intermetallic Au4Cu (I4/mmm, No. 139), V_Au^{×} defect (next to 12 Au), 25-atom cell, Au-rich growth conditions by vdW-DF3-opt1 (remark: doubtful: it includes the strain energy of another functional's geometry) -> formation energy 0.71 eV
intermetallic Hf2Pt9Pd (P4/mmm, No. 123), C_i^{×} defect, 24 atoms per supercell, pure elements as reference by PET-OMat-S (machine-learned potential) -> formation energy 1.36 eV
intermetallic Zr2Ti3Al (P-62c, No. 190), Ti_i^{×} defect, 36 atoms per supercell, pure elements as reference by SCAN+rVV10 (remark: doubtful: it includes the strain energy of another functional's geometry) -> formation energy 1.89 eV
Hf2TaNb3C6 (P-3m1), neutral C vacancy (next to 6 Nb), 48-atom cell, from the pure elements by DFT-r2SCAN (remark: doubtful) -> formation energy 0.33 eV
intermetallic Ca2MgGa3Al4 (P-4m2, No. 115), Mg_Ca^{×} defect, 30 atoms per supercell, pure elements as reference by r2SCAN+rVV10+SOC (remark: doubtful: it includes the strain energy of another functional's geometry) -> formation energy 2.00 eV
Hg4S2SeTe (I-42m, No. 121), V_Te^{×} defect, 32 atoms per supercell, pure elements as reference by DFT-r2SCAN (remark: doubtful: it includes the strain energy of another functional's geometry) -> formation energy 1.30 eV
intermetallic Ba2MgAg7 (P-4m2, No. 115), Mg_Ag^{×} defect (site 4 of 5), 30 atoms per supercell, pure elements as reference by DFT-PBEsol -> formation energy -0.08 eV
intermetallic CrNi14Cu (P4/mmm, No. 123), N_i^{×} defect, 32 atoms per supercell, pure elements as reference by PET-OMat-S (machine-learned potential) -> formation energy 0.37 eV
strontium lanthanum oxide SrLaO (P-1, No. 2), V_Sr^{×} defect (12-fold site), 36 atoms per supercell, pure elements as reference by DFT-HSE06 (remark: doubtful: it includes the strain energy of another functional's geometry) -> formation energy 1.05 eV
TaMoCN (P-3m1, No. 164), O_i^{×} defect, 32 atoms per supercell, pure elements as reference by WC (remark: doubtful: it includes the strain energy of another functional's geometry) -> formation energy 0.79 eV
intermetallic VCu5Al2 (Pmmm, No. 47), v_Al^{×} defect (site 2 of 2), 32 atoms per supercell, pure elements as reference by PET-OMat-S (machine-learned potential) -> formation energy 2.09 eV
intermetallic Rh2PtSn (P4/mmm, No. 123), Pt_Rh^{×} defect, 32 atoms per supercell, pure elements as reference by DFT-HSE06 (remark: doubtful: it includes the strain energy of another functional's geometry) -> formation energy -0.21 eV
intermetallic Zr5TiZn6 (Cmmm, No. 65), Ti_Zn^{×} defect (next to 1 Ti, 6 Zn and 7 Zr), 36 atoms per supercell, pure elements as reference by BEEF-vdW (remark: doubtful: it includes the strain energy of another functional's geometry) -> formation energy 1.13 eV
CuIn2Sn2 (C2/c), neutral Cu vacancy, 30-atom cell, from the pure elements by rev-vdW-DF2 (remark: doubtful: it includes the strain energy of another functional's geometry) -> formation energy 0.10 eV
cooperite (platinous sulfide), V_Pt^{×} defect, (001) biaxial strain ε = +1.5%, 32-atom cell, Pt-rich limit by PET-OMAD-S (machine-learned potential) -> formation energy 1.67 eV
intermetallic MgY4Rh5 (P4/mmm, No. 123), V_Rh^{×} defect (site 1 of 3), 40 atoms per supercell, pure elements as reference by DFT-r2SCAN -> formation energy 1.82 eV